DFT results

formula; symmetry; system; method; result; measured
NaPd₃B; P6/mmm; -; r²SCAN; bulk modulus 122 GPa; -
monoclinic GaTe; C2/m; start: r²SCAN; G0W0@r²SCAN; "minimum direct G0W0 band gap (r2SCAN starting point) 1.62 eV; lowest direct bandgap relative to the fundamental bandgap (one-shot GW from r2SCAN) 0.00 eV"; band gap 1.8 eV (layered, 0 K)
PrIr₂Zn₄; P4₂/mnm; -; r²SCAN+rVV10; "theoretical density 11.09 g/cm³; E_compound − E_competing phases 51 meV per atom; DOS at the Fermi level 0.38 per eV per atom"; -
YZn5; P6/mmm; -; r²SCAN; "theoretical density 6.95 g/cm³; E_compound − E_competing phases -5 meV per atom; E_coh per atom 2.26 eV atom⁻¹; DOS at the Fermi level 0.30 per eV per atom"; -
BaSb2B2O7; R32; -; r²SCAN+rVV10; E_form -2.32 eV atom⁻¹; -
CaMg₈Pd₄; I4/mmm; -; r²SCAN; bulk modulus 69 GPa; -
CrFeSb₄; P2/m; -; r²SCAN; "theoretical density 7.48 g/cm³; E_compound − E_competing phases 70 meV per atom; E_coh per atom 3.03 eV atom⁻¹; DOS at the Fermi level 0.53 per eV per atom"; -
GaTi₃N₂; P6₃/mmc; Si at an interstitial site; r²SCAN; "E_bind (single Si interstitial) -1.41 eV; effective volume of one added silicon atom 8.0 Å3; change in total magnetic moment of the cell on adding one Si atom 0.00 Bohr magnetons"; -